First-principles data

Calculations on Mg₂RhPd in Fm3̄m, cubic with r2SCAN yield a density of states at the Fermi level of 0.25 per eV per atom.
With r2SCAN, we obtain for Ag₂UV₂Se₆ in C2/m, monoclinic an electron DOS effective mass of 1.5 mₑ, a N_C (300 K) of 4.7e+19 per cm³, an energy distance to the next-lowest conduction band with the same spin orientation of 0.16 eV, an opposite-spin CB edge relative to the overall CB minimum of 0.72 eV, a hole effective mass m_p* of 2.3 mₑ and a hole density-of-states effective mass of 2.2 mₑ.
With r2SCAN, we obtain for CaYAgAl in F4̄3m, cubic an intraband plasma frequency of 4.62 eV, a root mean square (RMS) electron velocity on the Fermi surface of 5.94 ×10⁵ m/s and a ρ_0λ product of 14.4 ×10⁻¹⁶ Ω m².
With r2SCAN, we obtain for LiPr₄Ge₄ in Pnma, orthorhombic a density of states at the Fermi level of 0.42 per eV per atom.